Calculated properties

tetragonal LaRhSiN(100) surface in P4/nmm, No. 129, 7.9 Å thick / HSE06 (remark: doubtful: it includes the strain energy of another functional's geometry) / surface formation energy: 1.57 J m-2
Fe2Te3Se in Pm / mBEEF / calculated widest DOS gap near the Fermi level E$_{F}$: 0.529 eV / calculated highest occupied to lowest unoccupied eigenvalue gap: 0.529 eV
MgSc$_{2}$SnO$_{6}$ (magnesium scandium tin oxide), (10-10) film, thickness ≈ 9 Å, indices referred to the ordered cell, Ga substituted for the outermost Sc / r2SCAN / electron affinity χ: 4.81 eV
Mn3SnN in Cmcm / HSE06 (remark: doubtful: it relaxed to a cell whose proportions differ from the given one's by over 8%) / volume: 16.3 A^3/atom
monoclinic ScInLa$_{2}$Se$_{6}$ (scandium indium lanthanum selenide) in Pm, No. 6 / SCAN (remark: doubtful: it includes the strain energy of another functional's geometry) / excess enthalpy over a mechanical mixture of P21/m ScLaSe$_{3}$ and P21/m InLaSe$_{3}$: 24.95 meV per atom
HfTi2AlN in Cmcm / PBEsol (remark: without LO-TO splitting) / highest Γ-point phonon frequency: 592 cm^-1
calcium hydride iodide, Sr-for-Ca substitution (SrCa) in a sheet, 25% Sr doping / SCAN / electron affinity χ: 2.53 eV
orthorhombic InGa$_{4}$PAs$_{4}$ in Imm2, No. 44 / HSE06 / calculated minimum direct energy gap: 1.290 eV